Computed values

At the PBEsol level, InGa$_{2}$AlS$_{6}$ (R3, #146) shows a formation energy per atom of -0.70 eV per atom.
At the PBE level, InBSBr$_{4}$ (F-43m, #216) shows a formation energy per atom of -0.05 eV per atom.
At the PBE level, Si$_{3}$CGe$_{2}$ (Cm, #8) (remark: doubtful: it includes the strain energy of another functional's geometry) shows a formation energy per atom of 0.28 eV per atom.
At the PBE+U level, Sr3CrGaO6 (R-3c) shows a formation energy per atom of -2.78 eV per atom.